Relaxed structures from a DFT study of Te at the coincidence interface of Cu(111) with Ru(0001)

They can include metastable forms and reference structures, such as a clean host or a free molecule. Learned potentials proposed many of the starting structures, and made any amorphous part.

A periodic cell (Cu90Ru48Te), relaxed in r2SCAN with the first 25 atoms held:
139
Lattice="8.8487 2.1895 0 -6.3205 6.5684 0 0 0 23.3596" pbc="T T T"
Ru 1.865 1.82 19.224
Ru -0.64 2.51 19.224
Ru 6.286 2.876 19.211
Ru 3.736 3.631 19.201
Ru 1.248 4.398 19.211
Ru -1.245 5.075 19.206
Ru 5.706 5.415 19.201
Ru -3.764 5.81 19.211
Ru 3.176 6.228 19.201
Ru -6.305 6.564 19.224
Ru 0.625 6.946 19.206
Ru -1.931 7.631 19.206
Cu 0.414 1.442 21.442
Cu 3.009 1.428 21.478
Cu 5.542 1.465 21.459
Cu 1.751 3.516 21.503
Cu -0.872 3.696 21.478
Cu 6.797 3.752 21.503
Cu 0.398 5.747 21.459
Cu -4.779 5.815 21.503
Cu -2.171 5.871 21.459
Cu 1.633 7.959 21.478
Cu 4.341 3.645 21.597
Cu -3.459 3.742 21.597
Cu 2.886 5.696 21.597
Cu 1.686 0.74 0.166
Cu -2.117 2.924 0.211
Cu 0.398 2.897 0.166
Cu 2.967 2.904 0.214
Cu 5.528 2.896 0.223
Cu 8.021 2.891 0.166
Cu -3.391 5.146 0.223
Cu -0.874 5.103 0.18
Cu 1.648 5.053 0.226
Cu -2.087 7.304 0.18
Cu 0.426 7.256 0.181
Cu 2.934 7.268 0.212
Cu 4.21 5.096 0.272
Cu -0.843 2.167 2.239
Cu 1.682 2.188 2.243
Cu 6.766 2.163 2.246
Cu 0.401 4.356 2.249
Cu -5.883 6.561 2.24
Cu -3.364 6.584 2.247
Cu -0.837 6.555 2.237
Cu 4.228 2.184 2.255
Cu -2.115 4.371 2.253
Cu 2.944 4.364 2.282
Cu 5.486 4.361 2.276
Cu 1.691 6.544 2.256
Cu 4.217 6.567 2.277
Cu 5.494 1.445 4.291
Cu 0.432 1.455 4.3
Cu 2.958 1.465 4.303
Cu -3.364 3.637 4.318
Cu -0.845 3.63 4.303
Cu 1.681 3.645 4.317
Cu 4.22 3.639 4.323
Cu 6.755 3.625 4.304
Cu -4.615 5.844 4.307
Cu -2.097 5.831 4.289
Cu 0.43 5.823 4.297
Cu 2.963 5.832 4.326
Cu 1.712 8.017 4.295
Cu -0.825 5.096 6.342
Cu -2.095 7.296 6.334
Cu 0.464 7.298 6.326
Cu 1.699 0.747 6.361
Cu -2.098 2.875 6.354
Cu 0.422 2.917 6.374
Cu 2.942 2.931 6.373
Cu 5.486 2.898 6.356
Cu 8.036 2.909 6.356
Cu -3.348 5.098 6.353
Cu 1.705 5.115 6.373
Cu 4.229 5.095 6.387
Cu 2.995 7.305 6.364
Cu -2.081 4.28 8.342
Cu -0.77 6.607 8.316
Cu -0.819 2.155 8.45
Cu 4.18 2.207 8.391
Cu 6.774 2.204 8.39
Cu 5.476 4.334 8.448
Cu 0.471 4.382 8.421
Cu 4.246 6.545 8.439
Cu -5.866 6.578 8.442
Cu -3.384 6.573 8.369
Cu 1.757 6.606 8.406
Cu 1.676 2.208 8.457
Cu 2.962 4.399 8.463
Cu 5.447 1.576 10.381
Cu 0.616 5.958 10.446
Cu 2.87 1.416 10.489
Cu -0.649 3.538 10.53
Cu 1.753 3.689 10.549
Cu 6.723 3.674 10.535
Te -1.964 5.711 10.487
Cu -4.704 5.78 10.524
Cu 1.637 8.148 10.508
Cu 0.451 1.423 10.577
Cu -3.373 3.512 10.557
Cu 4.152 3.609 10.562
Cu 3.008 5.879 10.565
Ru 3.391 2.194 12.831
Ru 0.823 2.875 12.812
Ru 7.818 3.243 12.806
Ru -1.716 3.618 12.849
Ru 5.291 4.004 12.823
Ru 2.734 4.686 12.828
Ru 4.595 6.557 12.835
Ru -4.853 6.93 12.818
Ru 2.103 7.235 12.813
Ru -0.389 8.007 12.842
Ru 0.195 5.408 12.861
Ru -2.339 6.206 12.929
Ru 1.895 1.805 14.945
Ru -0.642 2.528 14.935
Ru 6.316 2.897 14.93
Ru 1.261 4.349 14.938
Ru 0.632 6.904 14.928
Ru 2.525 8.73 14.938
Ru 4.424 1.097 14.953
Ru 3.789 3.636 14.957
Ru -1.275 5.077 14.963
Ru 5.673 5.449 14.964
Ru -3.817 5.812 14.972
Ru 3.159 6.176 14.955
Ru 3.361 2.17 17.105
Ru 0.833 2.903 17.099
Ru 7.786 3.257 17.099
Ru -1.689 3.623 17.105
Ru 5.258 3.983 17.118
Ru 2.727 4.731 17.117
Ru 0.204 5.46 17.083
Ru -2.317 6.187 17.087
Ru 4.637 6.546 17.124
Ru -4.849 6.916 17.105
Ru 2.1 7.281 17.099
Ru -0.425 8.002 17.085

A periodic cell (Cu90Ru48Te), relaxed in r2SCAN with the first 25 atoms held:
139
Lattice="8.8487 2.1895 0 -6.3205 6.5684 0 0 0 23.3596" pbc="T T T"
Ru 1.865 1.82 19.224
Ru -0.64 2.51 19.224
Ru 6.286 2.876 19.211
Ru 3.736 3.631 19.201
Ru 1.248 4.398 19.211
Ru -1.245 5.075 19.206
Ru 5.706 5.415 19.201
Ru -3.764 5.81 19.211
Ru 3.176 6.228 19.201
Ru -6.305 6.564 19.224
Ru 0.625 6.946 19.206
Ru -1.931 7.631 19.206
Cu 0.414 1.442 21.442
Cu 3.009 1.428 21.478
Cu 5.542 1.465 21.459
Cu 1.751 3.516 21.503
Cu -0.872 3.696 21.478
Cu 6.797 3.752 21.503
Cu 0.398 5.747 21.459
Cu -4.779 5.815 21.503
Cu -2.171 5.871 21.459
Cu 1.633 7.959 21.478
Cu 4.341 3.645 21.597
Cu -3.459 3.742 21.597
Cu 2.886 5.696 21.597
Cu 1.688 0.729 0.17
Cu -2.116 2.914 0.212
Cu 0.398 2.886 0.168
Cu 2.967 2.892 0.215
Cu 5.529 2.885 0.222
Cu 8.024 2.88 0.166
Cu 1.649 5.043 0.224
Cu -3.39 5.135 0.225
Cu -0.872 5.093 0.181
Cu 0.427 7.245 0.181
Cu -2.087 7.295 0.181
Cu 2.936 7.259 0.212
Cu 4.212 5.085 0.27
Cu -0.84 2.144 2.241
Cu 6.767 2.143 2.245
Cu 1.684 2.166 2.248
Cu -5.88 6.541 2.244
Cu -0.835 6.535 2.237
Cu 4.228 2.163 2.257
Cu -2.108 4.35 2.254
Cu 0.406 4.334 2.251
Cu 2.946 4.345 2.279
Cu 5.489 4.339 2.274
Cu 1.695 6.526 2.254
Cu 4.222 6.548 2.276
Cu -3.36 6.561 2.252
Cu 0.436 1.422 4.313
Cu 2.96 1.431 4.311
Cu 5.494 1.415 4.29
Cu -3.356 3.605 4.312
Cu -0.834 3.594 4.304
Cu 1.689 3.612 4.321
Cu 4.221 3.611 4.32
Cu 6.758 3.597 4.309
Cu -4.611 5.813 4.312
Cu -2.091 5.799 4.293
Cu 0.438 5.796 4.29
Cu 2.966 5.805 4.32
Cu 1.712 7.991 4.296
Cu 5.488 2.852 6.346
Cu -0.804 5.054 6.323
Cu -2.09 7.25 6.341
Cu 0.458 7.255 6.328
Cu 1.71 0.698 6.386
Cu -2.083 2.85 6.362
Cu 0.441 2.869 6.39
Cu 2.954 2.88 6.383
Cu 8.035 2.873 6.374
Cu -3.339 5.062 6.352
Cu 1.711 5.07 6.368
Cu 4.231 5.061 6.369
Cu 2.983 7.275 6.353
Cu -2.026 4.319 8.343
Cu -0.792 6.516 8.334
Cu 4.199 2.126 8.408
Cu 6.761 2.127 8.395
Cu 0.469 4.332 8.428
Cu 5.488 4.265 8.375
Cu -3.338 6.508 8.421
Cu 4.226 6.531 8.381
Cu 1.743 6.55 8.393
Cu -0.801 2.115 8.471
Cu 1.704 2.142 8.488
Cu 2.964 4.336 8.454
Cu -5.859 6.532 8.456
Cu 5.413 1.357 10.398
Cu -1.921 5.76 10.397
Cu 0.52 5.884 10.41
Cu 2.927 1.254 10.539
Cu 6.707 3.471 10.523
Cu -4.684 5.782 10.536
Cu 2.905 5.859 10.549
Cu 1.653 8.052 10.498
Cu 0.433 1.415 10.59
Te -3.27 3.532 10.615
Cu 4.151 3.454 10.56
Cu -0.6 3.633 10.556
Cu 1.786 3.611 10.554
Ru 1.474 0.371 12.822
Ru 3.378 2.191 12.834
Ru 0.816 2.882 12.819
Ru 7.823 3.245 12.823
Ru 2.721 4.687 12.833
Ru 0.181 5.424 12.834
Ru -2.343 6.233 12.835
Ru 2.106 7.245 12.833
Ru -0.386 8.012 12.831
Ru -1.69 3.637 12.875
Ru 5.282 3.981 12.856
Ru 4.592 6.57 12.868
Ru 6.319 2.902 14.944
Ru 1.258 4.359 14.939
Ru -1.279 5.096 14.935
Ru 0.63 6.911 14.922
Ru -1.899 7.652 14.922
Ru 2.526 8.735 14.947
Ru 1.892 1.812 14.952
Ru -0.641 2.528 14.953
Ru 3.785 3.64 14.962
Ru 5.674 5.453 14.981
Ru -3.799 5.827 14.957
Ru 3.149 6.177 14.97
Ru 3.364 2.169 17.101
Ru 0.833 2.907 17.101
Ru 7.787 3.258 17.105
Ru -1.686 3.63 17.104
Ru 5.257 3.984 17.122
Ru 2.726 4.732 17.122
Ru 0.201 5.463 17.078
Ru -2.315 6.188 17.085
Ru 4.637 6.552 17.121
Ru -4.846 6.916 17.104
Ru 2.098 7.282 17.102
Ru -0.429 8.002 17.08

A periodic cell (Cu90Ru48Te), relaxed in r2SCAN with the first 25 atoms held:
139
Lattice="8.8487 2.1895 0 -6.3205 6.5684 0 0 0 23.3596" pbc="T T T"
Ru 1.865 1.82 19.224
Ru -0.64 2.51 19.224
Ru 6.286 2.876 19.211
Ru 3.736 3.631 19.201
Ru 1.248 4.398 19.211
Ru -1.245 5.075 19.206
Ru 5.706 5.415 19.201
Ru -3.764 5.81 19.211
Ru 3.176 6.228 19.201
Ru -6.305 6.564 19.224
Ru 0.625 6.946 19.206
Ru -1.931 7.631 19.206
Cu 0.414 1.442 21.442
Cu 3.009 1.428 21.478
Cu 5.542 1.465 21.459
Cu 1.751 3.516 21.503
Cu -0.872 3.696 21.478
Cu 6.797 3.752 21.503
Cu 0.398 5.747 21.459
Cu -4.779 5.815 21.503
Cu -2.171 5.871 21.459
Cu 1.633 7.959 21.478
Cu 4.341 3.645 21.597
Cu -3.459 3.742 21.597
Cu 2.886 5.696 21.597
Cu 1.694 0.73 0.165
Cu -2.11 2.917 0.214
Cu 0.403 2.889 0.167
Cu 2.973 2.894 0.212
Cu 5.535 2.888 0.221
Cu 8.029 2.882 0.165
Cu 1.653 5.044 0.223
Cu -3.383 5.137 0.227
Cu -0.868 5.095 0.184
Cu 0.431 7.247 0.18
Cu -2.082 7.296 0.181
Cu 2.941 7.258 0.21
Cu 4.218 5.086 0.27
Cu -0.828 2.149 2.24
Cu 6.779 2.148 2.245
Cu 1.696 2.168 2.24
Cu 0.414 4.339 2.25
Cu -5.868 6.541 2.237
Cu -0.827 6.542 2.24
Cu 4.239 2.169 2.253
Cu 2.957 4.348 2.274
Cu 5.501 4.346 2.277
Cu -2.1 4.356 2.263
Cu 1.703 6.528 2.251
Cu 4.232 6.548 2.277
Cu -3.349 6.565 2.253
Cu 0.456 1.42 4.3
Cu 2.98 1.44 4.304
Cu 5.513 1.43 4.291
Cu -3.342 3.615 4.327
Cu -0.822 3.601 4.307
Cu 1.702 3.614 4.303
Cu 4.237 3.622 4.315
Cu 6.779 3.606 4.31
Cu -4.593 5.813 4.311
Cu -2.075 5.81 4.304
Cu 0.446 5.801 4.293
Cu 2.979 5.808 4.317
Cu 1.73 7.992 4.291
Cu 5.5 2.893 6.344
Cu -0.801 5.052 6.344
Cu 1.723 5.063 6.345
Cu -2.058 7.271 6.345
Cu 0.472 7.26 6.323
Cu 1.753 0.703 6.365
Cu -2.071 2.863 6.377
Cu 0.458 2.865 6.361
Cu 2.976 2.899 6.368
Cu 8.064 2.875 6.362
Cu -3.311 5.069 6.376
Cu 4.25 5.078 6.385
Cu 3.017 7.271 6.357
Cu 6.731 2.17 8.328
Cu 1.774 6.514 8.339
Cu -0.787 2.147 8.441
Cu 4.219 2.166 8.4
Cu -2.032 4.293 8.426
Cu 0.49 4.314 8.396
Cu -5.77 6.547 8.403
Cu -3.278 6.514 8.427
Cu -0.787 6.506 8.353
Cu 4.309 6.522 8.447
Cu 1.739 2.161 8.452
Cu 5.506 4.334 8.451
Cu 2.998 4.359 8.457
Cu 5.349 1.373 10.417
Cu -1.924 5.686 10.444
Cu 0.547 5.76 10.37
Cu 2.959 1.317 10.508
Cu -0.663 3.602 10.525
Cu 1.808 3.635 10.55
Cu 6.695 3.736 10.547
Cu -4.43 5.744 10.546
Cu 0.54 1.495 10.577
Cu -3.266 3.6 10.566
Cu 4.21 3.563 10.552
Cu 3.104 5.804 10.561
Te 1.649 8.121 10.553
Ru 1.483 0.368 12.826
Ru -1.035 1.082 12.846
Ru 3.384 2.198 12.822
Ru 0.82 2.894 12.818
Ru -1.722 3.638 12.822
Ru 5.286 4.008 12.832
Ru 2.731 4.688 12.837
Ru 0.172 5.416 12.831
Ru -2.357 6.221 12.829
Ru 4.612 6.552 12.835
Ru 2.115 7.232 12.889
Ru -0.422 8.002 12.876
Ru 1.887 1.811 14.941
Ru -0.645 2.539 14.942
Ru 1.256 4.363 14.941
Ru -1.285 5.088 14.922
Ru -3.808 5.818 14.947
Ru 0.621 6.902 14.946
Ru -1.906 7.652 14.923
Ru 6.31 2.906 14.951
Ru 3.785 3.637 14.959
Ru 5.674 5.452 14.963
Ru 3.166 6.169 14.979
Ru 2.529 8.735 14.963
Ru 3.361 2.168 17.1
Ru 0.832 2.905 17.099
Ru 7.785 3.26 17.104
Ru -1.69 3.629 17.1
Ru 5.255 3.986 17.122
Ru 2.724 4.729 17.121
Ru 0.195 5.458 17.081
Ru -2.318 6.185 17.079
Ru 4.64 6.55 17.125
Ru -4.846 6.916 17.105
Ru 2.098 7.279 17.107
Ru -0.433 8.002 17.087

A periodic cell (Cu90Ru48Te), relaxed in r2SCAN with the first 25 atoms held:
139
Lattice="8.8487 2.1895 0 -6.3205 6.5684 0 0 0 23.3596" pbc="T T T"
Ru 1.865 1.82 19.224
Ru -0.64 2.51 19.224
Ru 6.286 2.876 19.211
Ru 3.736 3.631 19.201
Ru 1.248 4.398 19.211
Ru -1.245 5.075 19.206
Ru 5.706 5.415 19.201
Ru -3.764 5.81 19.211
Ru 3.176 6.228 19.201
Ru -6.305 6.564 19.224
Ru 0.625 6.946 19.206
Ru -1.931 7.631 19.206
Cu 0.414 1.442 21.442
Cu 3.009 1.428 21.478
Cu 5.542 1.465 21.459
Cu 1.751 3.516 21.503
Cu -0.872 3.696 21.478
Cu 6.797 3.752 21.503
Cu 0.398 5.747 21.459
Cu -4.779 5.815 21.503
Cu -2.171 5.871 21.459
Cu 1.633 7.959 21.478
Cu 4.341 3.645 21.597
Cu -3.459 3.742 21.597
Cu 2.886 5.696 21.597
Cu 1.69 0.741 0.164
Cu -2.113 2.927 0.211
Cu 0.4 2.901 0.17
Cu 2.97 2.906 0.212
Cu 5.532 2.899 0.223
Cu 8.025 2.895 0.166
Cu -3.388 5.148 0.222
Cu -0.87 5.106 0.183
Cu 1.649 5.057 0.228
Cu -2.083 7.308 0.179
Cu 0.428 7.258 0.181
Cu 2.937 7.271 0.212
Cu 4.214 5.097 0.269
Cu -0.836 2.173 2.245
Cu 1.688 2.191 2.242
Cu 6.773 2.17 2.246
Cu -5.877 6.568 2.238
Cu -3.355 6.586 2.244
Cu -0.831 6.561 2.241
Cu 4.233 2.189 2.252
Cu -2.107 4.376 2.255
Cu 0.408 4.363 2.257
Cu 2.949 4.369 2.277
Cu 5.494 4.367 2.273
Cu 1.696 6.553 2.257
Cu 4.225 6.569 2.273
Cu 0.443 1.462 4.307
Cu 2.968 1.467 4.298
Cu 5.506 1.459 4.29
Cu -3.353 3.643 4.318
Cu -0.835 3.64 4.313
Cu 1.691 3.647 4.316
Cu 4.229 3.644 4.312
Cu 6.764 3.641 4.308
Cu -4.606 5.847 4.298
Cu -2.085 5.838 4.295
Cu 0.44 5.835 4.304
Cu 2.968 5.839 4.318
Cu 1.721 8.03 4.298
Cu -3.327 5.107 6.349
Cu -2.064 7.311 6.325
Cu 0.47 7.312 6.336
Cu 1.72 0.744 6.361
Cu -2.085 2.906 6.38
Cu 0.434 2.927 6.384
Cu 2.96 2.928 6.363
Cu 5.503 2.922 6.357
Cu 8.036 2.933 6.36
Cu -0.81 5.108 6.354
Cu 1.712 5.115 6.371
Cu 4.237 5.091 6.362
Cu 2.997 7.311 6.351
Cu 1.699 2.225 8.442
Cu 4.219 2.217 8.387
Cu 6.764 2.213 8.404
Cu -2.034 4.347 8.416
Cu 0.47 4.405 8.439
Cu 2.976 4.396 8.448
Cu 4.275 6.524 8.357
Cu -5.885 6.61 8.39
Cu -3.276 6.587 8.35
Cu -0.776 6.589 8.358
Cu 1.745 6.604 8.397
Cu -0.814 2.192 8.477
Cu 5.498 4.367 8.453
Cu 5.413 1.484 10.402
Cu -1.863 5.784 10.429
Cu 0.553 5.953 10.437
Cu 2.98 1.459 10.465
Cu -0.671 3.687 10.539
Cu 1.763 3.671 10.549
Cu 6.718 3.657 10.54
Cu 2.973 5.817 10.548
Cu 1.582 8.145 10.518
Cu 0.407 1.528 10.587
Cu -3.211 3.546 10.571
Cu 4.193 3.637 10.551
Te -4.541 5.771 10.575
Ru 3.392 2.196 12.835
Ru 0.82 2.888 12.821
Ru 7.807 3.239 12.819
Ru -1.712 3.62 12.834
Ru 5.293 3.995 12.828
Ru 2.729 4.683 12.836
Ru 0.176 5.404 12.834
Ru 2.082 7.226 12.844
Ru -0.391 7.994 12.835
Ru 1.468 0.378 12.861
Ru -2.324 6.209 12.86
Ru 4.616 6.529 12.863
Ru -0.644 2.526 14.945
Ru 6.313 2.896 14.938
Ru 1.257 4.354 14.947
Ru -1.283 5.079 14.929
Ru 0.63 6.902 14.925
Ru -1.905 7.648 14.926
Ru 1.895 1.817 14.953
Ru 3.789 3.634 14.961
Ru 5.677 5.442 14.965
Ru -3.803 5.813 14.962
Ru 3.153 6.171 14.972
Ru 2.519 8.728 14.955
Ru 3.365 2.166 17.105
Ru 0.832 2.903 17.102
Ru 7.784 3.256 17.102
Ru -1.688 3.626 17.103
Ru 5.257 3.982 17.12
Ru 2.725 4.729 17.119
Ru 0.198 5.458 17.078
Ru -2.315 6.184 17.083
Ru 4.639 6.546 17.124
Ru -4.847 6.915 17.105
Ru 2.097 7.279 17.106
Ru -0.431 7.999 17.079

A periodic cell (Cu90Ru48Te), relaxed in r2SCAN with the first 25 atoms held:
139
Lattice="8.8487 2.1895 0 -6.3205 6.5684 0 0 0 23.3596" pbc="T T T"
Ru 1.865 1.82 19.224
Ru -0.64 2.51 19.224
Ru 6.286 2.876 19.211
Ru 3.736 3.631 19.201
Ru 1.248 4.398 19.211
Ru -1.245 5.075 19.206
Ru 5.706 5.415 19.201
Ru -3.764 5.81 19.211
Ru 3.176 6.228 19.201
Ru -6.305 6.564 19.224
Ru 0.625 6.946 19.206
Ru -1.931 7.631 19.206
Cu 0.414 1.442 21.442
Cu 3.009 1.428 21.478
Cu 5.542 1.465 21.459
Cu 1.751 3.516 21.503
Cu -0.872 3.696 21.478
Cu 6.797 3.752 21.503
Cu 0.398 5.747 21.459
Cu -4.779 5.815 21.503
Cu -2.171 5.871 21.459
Cu 1.633 7.959 21.478
Cu 4.341 3.645 21.597
Cu -3.459 3.742 21.597
Cu 2.886 5.696 21.597
Cu 1.687 0.737 0.165
Cu -2.118 2.925 0.211
Cu 0.397 2.896 0.165
Cu 2.968 2.902 0.211
Cu 5.528 2.894 0.223
Cu 8.022 2.89 0.165
Cu -3.391 5.144 0.223
Cu -0.875 5.103 0.183
Cu 1.646 5.054 0.224
Cu -2.087 7.303 0.183
Cu 0.424 7.254 0.183
Cu 2.934 7.266 0.211
Cu 4.211 5.094 0.27
Cu -0.844 2.165 2.238
Cu 1.682 2.184 2.237
Cu 6.766 2.162 2.248
Cu 0.402 4.353 2.249
Cu -5.884 6.557 2.238
Cu -3.365 6.579 2.248
Cu -0.838 6.554 2.244
Cu 4.227 2.181 2.256
Cu -2.114 4.37 2.258
Cu 2.944 4.361 2.274
Cu 5.488 4.359 2.274
Cu 1.69 6.544 2.257
Cu 4.219 6.564 2.274
Cu 0.432 1.447 4.294
Cu 5.495 1.447 4.297
Cu 2.956 1.458 4.301
Cu -3.364 3.635 4.317
Cu -0.841 3.627 4.304
Cu 1.684 3.636 4.308
Cu 4.223 3.64 4.315
Cu 6.758 3.628 4.308
Cu -4.619 5.835 4.308
Cu -2.101 5.831 4.299
Cu 0.428 5.819 4.298
Cu 2.962 5.825 4.315
Cu 1.708 8.013 4.301
Cu -0.835 5.091 6.343
Cu -2.088 7.297 6.34
Cu 0.45 7.283 6.34
Cu 1.707 0.728 6.36
Cu -2.104 2.897 6.359
Cu 0.431 2.907 6.361
Cu 2.964 2.927 6.355
Cu 5.491 2.909 6.357
Cu 8.031 2.902 6.359
Cu -3.351 5.092 6.361
Cu 1.704 5.102 6.36
Cu 4.229 5.098 6.386
Cu 2.985 7.281 6.357
Cu -0.86 2.187 8.391
Cu 1.733 2.213 8.391
Cu 4.203 2.195 8.401
Cu 6.737 2.177 8.388
Cu -2.079 4.334 8.409
Cu 0.453 4.399 8.396
Cu -5.858 6.522 8.39
Cu -3.326 6.534 8.392
Cu -0.816 6.56 8.357
Cu 1.738 6.582 8.408
Cu 2.969 4.398 8.456
Cu 5.475 4.356 8.454
Cu 4.261 6.545 8.457
Cu 5.404 1.438 10.402
Cu -2.001 5.759 10.412
Cu 0.488 5.931 10.417
Cu 3.034 1.317 10.486
Cu 6.61 3.616 10.546
Cu -0.733 3.758 10.502
Cu 1.753 3.784 10.547
Cu -4.496 5.715 10.549
Cu 1.566 8.042 10.493
Te 0.443 1.447 10.642
Cu -3.283 3.579 10.567
Cu 4.142 3.616 10.563
Cu 3 5.921 10.57
Ru 3.398 2.196 12.83
Ru -1.729 3.632 12.83
Ru 5.283 4.001 12.834
Ru 2.739 4.699 12.833
Ru 0.185 5.417 12.832
Ru -2.342 6.208 12.834
Ru 4.611 6.55 12.835
Ru 2.113 7.229 12.829
Ru -0.391 7.999 12.832
Ru 0.827 2.916 12.863
Ru 7.782 3.233 12.862
Ru -4.826 6.908 12.865
Ru 6.307 2.897 14.947
Ru -1.278 5.083 14.92
Ru 0.632 6.906 14.92
Ru -1.902 7.648 14.918
Ru 1.899 1.809 14.954
Ru -0.648 2.534 14.955
Ru 3.787 3.634 14.963
Ru 1.264 4.363 14.951
Ru 5.676 5.447 14.966
Ru -3.796 5.808 14.954
Ru 3.162 6.178 14.968
Ru 2.525 8.724 14.956
Ru 3.365 2.166 17.103
Ru 0.834 2.904 17.104
Ru 7.785 3.257 17.105
Ru -1.689 3.629 17.103
Ru 5.256 3.984 17.122
Ru 2.729 4.731 17.121
Ru 0.198 5.461 17.078
Ru -2.312 6.185 17.081
Ru 4.639 6.547 17.123
Ru -4.844 6.912 17.107
Ru 2.097 7.279 17.103
Ru -0.431 7.997 17.079

A periodic cell (Cu90Ru48Te), relaxed in r2SCAN with the first 25 atoms held:
139
Lattice="8.8487 2.1895 0 -6.3205 6.5684 0 0 0 23.3596" pbc="T T T"
Ru 1.865 1.82 19.224
Ru -0.64 2.51 19.224
Ru 6.286 2.876 19.211
Ru 3.736 3.631 19.201
Ru 1.248 4.398 19.211
Ru -1.245 5.075 19.206
Ru 5.706 5.415 19.201
Ru -3.764 5.81 19.211
Ru 3.176 6.228 19.201
Ru -6.305 6.564 19.224
Ru 0.625 6.946 19.206
Ru -1.931 7.631 19.206
Cu 0.414 1.442 21.442
Cu 3.009 1.428 21.478
Cu 5.542 1.465 21.459
Cu 1.751 3.516 21.503
Cu -0.872 3.696 21.478
Cu 6.797 3.752 21.503
Cu 0.398 5.747 21.459
Cu -4.779 5.815 21.503
Cu -2.171 5.871 21.459
Cu 1.633 7.959 21.478
Cu 4.341 3.645 21.597
Cu -3.459 3.742 21.597
Cu 2.886 5.696 21.597
Cu 1.681 0.74 0.167
Cu -2.119 2.925 0.211
Cu 0.392 2.9 0.165
Cu 2.962 2.904 0.208
Cu 5.525 2.895 0.222
Cu 8.018 2.893 0.171
Cu -3.395 5.147 0.219
Cu -0.878 5.106 0.177
Cu 1.643 5.058 0.221
Cu -2.092 7.307 0.177
Cu 0.422 7.259 0.181
Cu 2.931 7.27 0.211
Cu 4.209 5.096 0.266
Cu -0.848 2.171 2.245
Cu 1.668 2.189 2.237
Cu 4.214 2.187 2.248
Cu -2.118 4.376 2.248
Cu 0.394 4.365 2.243
Cu -5.893 6.561 2.245
Cu -3.374 6.582 2.24
Cu -0.85 6.564 2.232
Cu 6.755 2.168 2.253
Cu 2.935 4.368 2.264
Cu 5.482 4.361 2.271
Cu 1.683 6.554 2.253
Cu 4.214 6.567 2.269
Cu 0.42 1.45 4.316
Cu 2.937 1.454 4.285
Cu 5.474 1.46 4.292
Cu -3.353 3.646 4.3
Cu -0.845 3.64 4.302
Cu 1.668 3.648 4.295
Cu 4.211 3.645 4.303
Cu 6.752 3.637 4.319
Cu -4.629 5.838 4.308
Cu -2.111 5.838 4.287
Cu 0.406 5.847 4.279
Cu 2.951 5.842 4.304
Cu 1.692 8.027 4.311
Cu 2.933 2.881 6.301
Cu -0.855 5.108 6.336
Cu 1.635 5.144 6.295
Cu 4.262 5.137 6.309
Cu -2.113 7.294 6.331
Cu 0.417 7.316 6.346
Cu 1.685 0.728 6.383
Cu -2.093 2.904 6.376
Cu 0.4 2.906 6.373
Cu 5.489 2.912 6.357
Cu 8.015 2.915 6.401
Cu -3.358 5.111 6.358
Cu 2.965 7.327 6.368
Cu 4.206 2.124 8.402
Cu 6.721 2.215 8.449
Cu -2.103 4.35 8.417
Cu 0.33 4.399 8.433
Cu -3.36 6.564 8.426
Cu -0.846 6.573 8.369
Cu 1.661 6.701 8.431
Cu 1.621 2.127 8.486
Cu -0.841 2.174 8.497
Te 2.935 4.418 8.49
Cu 5.551 4.373 8.467
Cu -5.89 6.579 8.498
Cu 4.281 6.645 8.468
Cu 5.354 1.459 10.436
Cu -2.03 5.749 10.419
Cu 2.895 1.328 10.541
Cu -0.724 3.667 10.542
Cu 0.444 5.991 10.457
Cu 0.418 1.466 10.612
Cu -3.297 3.622 10.589
Cu 6.683 3.679 10.575
Cu -4.6 5.79 10.56
Cu 1.613 8.16 10.554
Cu 4.168 3.605 10.664
Cu 1.698 3.685 10.652
Cu 2.948 5.976 10.672
Ru 3.39 2.186 12.84
Ru 0.815 2.873 12.846
Ru 7.817 3.243 12.822
Ru -1.718 3.624 12.842
Ru 0.192 5.4 12.84
Ru -2.34 6.209 12.835
Ru 4.608 6.556 12.839
Ru -4.848 6.932 12.825
Ru 2.109 7.243 12.845
Ru -0.38 7.998 12.842
Ru 5.3 4.002 12.855
Ru 2.742 4.688 12.866
Ru 6.319 2.894 14.95
Ru -1.276 5.083 14.924
Ru -3.797 5.816 14.944
Ru 0.632 6.903 14.926
Ru -1.896 7.644 14.926
Ru 1.894 1.803 14.952
Ru -0.645 2.527 14.955
Ru 3.793 3.629 14.972
Ru 1.26 4.352 14.955
Ru 5.678 5.449 14.967
Ru 3.162 6.177 14.972
Ru 2.528 8.73 14.951
Ru 3.365 2.164 17.104
Ru 0.834 2.901 17.104
Ru 7.788 3.256 17.103
Ru -1.688 3.628 17.103
Ru 5.26 3.983 17.121
Ru 2.729 4.73 17.121
Ru 0.199 5.459 17.08
Ru -2.315 6.184 17.081
Ru 4.641 6.549 17.121
Ru -4.844 6.912 17.103
Ru 2.099 7.279 17.104
Ru -0.429 7.998 17.083
